DFT results

Crystal, System, Theory, Remark, Initial-state Ga 1s core-level binding energy shift relative to the Ga average in the defect-free film [eV], Initial-state chemical shift of the Ga 1s XPS binding energy from the same atom's defect-free value [eV]
amorphous InGaZnO4 with a low mass density of 5.53 g cm⁻³, "Ga atom (bonded to 4 O; 3.10 Å from the defect) at an O vacancy holding one H (charge -1; as H on metal; the missing O was bonded to 1 In, 1 Ga and 1 Zn; nearest metals Ga at 1.8 Å, Zn at 1.9 Å, In at 2.6 Å, Ga at 2.8 Å and Ga at 3.4 Å)", r2SCAN meta-GGA, "not checked against measurements; a learned potential made the glass; metals trap two of the electrons, and in HSE06 such forms are almost never as stable as charge +1; without the cell's charged background, about 0.2 eV higher per unit of positive charge; with the core hole its sign may differ", 0.19, 0.21